DFT results

In experiments on Al2Pt (Fm-3m), the band gap is 0 eV (a metal, no gap). vdW-DF-cx gives CaF2-type Al₂Pt a calculated band gap of 0.00 eV.